Computed values

When rhombohedral MgAlInPbO₆ (space group R3) is calculated with HSE06, the computed E_gap is 2.9 eV.

We ran Tersoff (force field) on tetragonal ordered Si₀.₁₂₅Ge₀.₈₇₅ (space group P4̄m2) (external pressure of 3 GPa) and found that its cell volume per atom is 21 Å³ per atom.

When Na3TaF8 (space group C2/c) (+1% biaxial strain in the (100) plane) is calculated with B1WC, the computed E_gap is 6.8 eV.

When FeCoNi5 (space group R3m) is calculated with PET-OMat-S (machine-learned potential), the lowest Γ-point phonon frequency excluding acoustic modes (imaginary reported as negative) is 65.79 cm⁻¹.

We ran PBEsol on rhombohedral ZnAl₂SnO₆ (space group R3) and found that its formation enthalpy is -2.3 eV/atom.

When monoclinic CaMgAg₂Au₃ (space group C2) is calculated with r2SCAN, the computed E_gap is 0.0 eV.

When Gd2PdAl4Si2 (space group I4/mmm) is calculated with PET-OMat-S (machine-learned potential), the lowest Γ-point phonon frequency excluding acoustic modes (imaginary reported as negative) is 75.89 cm⁻¹.

When trigonal Rh₂In₂Sn (space group P3̄m1) is calculated with vdW-DF3-opt1, the cell volume per atom is 19 Å³ per atom.